Computed values

tetragonal MgAgCu2(100) (I4/mmm), 7.7 Å film
functional: r2SCAN+SOC
surface energy σ: 1.2 J m⁻²

Zr2PdAl (P4/mmm), (110) surface, 10.6 Å film
functional: HSE12s
remark: doubtful: it includes the strain energy of another functional's geometry
surface energy σ: 1.6 J m⁻²

Mg2YAg (F-43m), (110) surface, 9.9 Å film
functional: HSEsol+SOC
remark: doubtful: it includes the strain energy of another functional's geometry
surface energy σ: 1.0 J m⁻²

tetragonal W2CoPt(100) (I4/mmm), 5.6 Å film
functional: MACE-MPA-0 (machine-learned potential)
surface energy σ: 2.9 J m⁻²